Calculated properties

Na2MgSiSe4 (I-42m) / GGA-PBEsol / bulk modulus K: 30 GPa
rhombohedral ordered Hg0.75Zn0.25S0.25Te0.75 (R3m) / Stillinger-Weber (force field) / bulk modulus K: 50 GPa
monoclinic Li2YInSeS3 (Pm) / GGA-PBEsol / bulk modulus K: 50 GPa
triclinic Au4Se4Br3F (P1) / GGA-PBEsol / bulk modulus K: 15 GPa
tetragonal VAu3Cu2 (P4/mmm) / GGA-PBEsol (remark: not the ground state; doubtful) / bulk modulus K: 179 GPa
tetragonal Zr4FeNi (P4/mmm) / EAM (force field) / bulk modulus K: 120 GPa
monoclinic Ba2InSn3 (Cm) / PET-OMat-S (machine-learned potential) / bulk modulus K: 30 GPa
tetragonal MgCu2HfTe4 (I-42m) / PET-OMat-S (machine-learned potential) / bulk modulus K: 45 GPa
orthorhombic ordered PtCd0.5Zn0.5 (Pmmm) / GGA-PBEsol / bulk modulus K: 181 GPa
orthorhombic Y2Mn2CoCuGe4 (C222) / MACE-MPA-0 (machine-learned potential) / bulk modulus K: 97 GPa
Hf3ZrRh2 (P4/mmm) / GGA-PBEsol / bulk modulus K: 150 GPa
hexagonal Mg3CuGa2Al3 (P-62m) / HSE / bulk modulus K: 67 GPa
Ti2WIn (P4/mmm) / HSE / bulk modulus K: 150 GPa
orthorhombic WTi3N4 (Cmm2) / GGA-PBEsol / bulk modulus K: 310 GPa
Cs2AgBr (R3m) / MACE-MPA-0 (machine-learned potential) / bulk modulus K: 7 GPa
WAlO4 (P21/c) / r²SCAN / bulk modulus K: 246 GPa